DFT results

Task: estimate the the Boltzmann equation for a metal (r2SCAN, scaled by Ziman's formula, with PBEsol's spin-orbit correction) result for tetragonal ZrPd2Pt (P4/mmm) (spin-orbit: if heavy).
Answer: phonon-limited resistivity at 77 K by Ziman's formula in r2SCAN, with any correction for spin-orbit coupling 2.50 μΩ cm

Q: What does the Boltzmann equation for a metal (r2SCAN, scaled by Ziman's formula, with PBEsol's spin-orbit correction) give for trigonal Ge2Te3 (P-31m)?
A: The phonon-limited resistivity at 77 K by Ziman's formula in r2SCAN, with any correction for spin-orbit coupling is 24.70 μΩ cm.

Q: What does the Boltzmann equation for a metal (r2SCAN, scaled by Ziman's formula, with PBEsol's spin-orbit correction) give for Y3P2Te (P-3m1) (spin-orbit: if heavy)?
A: The phonon-limited resistivity at 77 K by Ziman's formula in r2SCAN, with any correction for spin-orbit coupling is 2.44 μΩ cm.

Task: estimate the the Boltzmann equation for a metal (r2SCAN, scaled by Ziman's formula, with PBEsol's spin-orbit correction) result for hexagonal Rh3AlBi2 (P-62m) (spin-orbit: if heavy).
Answer: phonon-limited resistivity at 77 K by Ziman's formula in r2SCAN, with any correction for spin-orbit coupling 5.43 μΩ cm

Q: What does the Boltzmann equation for a metal (r2SCAN, scaled by Ziman's formula, with PBEsol's spin-orbit correction) give for tetragonal ScHf7Os8 (P4/mmm)?
A: The phonon-limited resistivity at 77 K by Ziman's formula in r2SCAN, with any correction for spin-orbit coupling is 0.57 μΩ cm.

Q: What does the Boltzmann equation for a metal (r2SCAN, scaled by Ziman's formula, with PBEsol's spin-orbit correction) give for tetragonal Pd2AgHg (P4/mmm)?
A: The phonon-limited resistivity at 77 K by Ziman's formula in r2SCAN, with any correction for spin-orbit coupling is 0.65 μΩ cm.

Q: What does the Boltzmann equation for a metal (r2SCAN, scaled by Ziman's formula, with PBEsol's spin-orbit correction) give for rhombohedral PtAuTe2 (R3m) (spin-orbit: if heavy)?
A: The phonon-limited resistivity at 77 K by Ziman's formula in r2SCAN, with any correction for spin-orbit coupling is 3.47 μΩ cm.

Q: What does the Boltzmann equation for a metal (r2SCAN, scaled by Ziman's formula, with PBEsol's spin-orbit correction) give for OsIr3Al4 (R-3m)?
A: The phonon-limited resistivity at 77 K by Ziman's formula in r2SCAN, with any correction for spin-orbit coupling is 0.29 μΩ cm.

Q: What does the Boltzmann equation for a metal (r2SCAN, scaled by Ziman's formula, with PBEsol's spin-orbit correction) give for trigonal Lu3SiSe2 (P-3m1) (spin-orbit: if heavy)?
A: The phonon-limited resistivity at 77 K by Ziman's formula in r2SCAN, with any correction for spin-orbit coupling is 4.72 μΩ cm.

Q: What does the Boltzmann equation for a metal (r2SCAN, scaled by Ziman's formula, with PBEsol's spin-orbit correction) give for tetragonal Li3BiTe (P4/nmm) (spin-orbit: if heavy)?
A: The phonon-limited resistivity at 77 K by Ziman's formula in r2SCAN, with any correction for spin-orbit coupling is 16.86 μΩ cm.

Task: estimate the the Boltzmann equation for a metal (r2SCAN, scaled by Ziman's formula, with PBEsol's spin-orbit correction) result for hexagonal BiHf4S3 (P-6m2) (spin-orbit: if heavy).
Answer: phonon-limited resistivity at 77 K by Ziman's formula in r2SCAN, with any correction for spin-orbit coupling 12.56 μΩ cm

Q: What does the Boltzmann equation for a metal (r2SCAN, scaled by Ziman's formula, with PBEsol's spin-orbit correction) give for tetragonal ScZr3Pd4Pt8 (I4/mmm) (spin-orbit: if heavy)?
A: The phonon-limited resistivity at 77 K by Ziman's formula in r2SCAN, with any correction for spin-orbit coupling is 1.33 μΩ cm.